Formula & Space group & Case & Method & Remark & Formation enthalpy [eV per atom] & measured \\
\hline
V6PdGa & Pm-3 & - & RPA@PBEsol & doubtful: it includes the strain energy of another functional's geometry & -0.2 & - \\
TiV2TaC4 & No. 10 & - & PET-OMat-S (machine-learned potential) & - & -0.6 & - \\
Y2RePt3Si4 & No. 115 & - & DFT (LDA) & - & -1.0 & - \\
Al4BP5 & I-4m2 & - & PET-OMAD-S (machine-learned potential) & - & -0.4 & - \\
TiCrIr6 & No. 187 & - & DFT-HSE06 & - & -0.4 & - \\
SrCa2Te3 & C2/m & C2/m order & DFT-HSE06 & - & -1.9 & - \\
KHF2 & R-3m & - & DFT (LDA) & - & -2.5 & KHF2 (α, I4/mcm): formation enthalpy = -221.72 kcal/mol, or -2.4037 eV/atom (298 K) \\
SrMg2Hg2 & No. 139 & - & DFT-HSE06 & - & -0.4 & - \\
Cd2PtSn & Cmc21 & - & MACE-MPA-0 (machine-learned potential) & - & -0.3 & - \\
Ti5Al3 & No. 65 & - & DFT-r2SCAN & - & -0.3 & - \\
CsRb3Mg2Sn2 & No. 6 & - & DFT-PBEsol & - & -0.2 & - \\
TiNi3Ge2 & No. 194 & - & DFT-PBEsol & - & -0.5 & - \\